## Si7Ge9 [P3m1], +2.4% uniaxial strain along [0001]
evGW@r²SCAN results
computed lowest direct band-gap energy E<sub>dir</sub>: 1.239 eV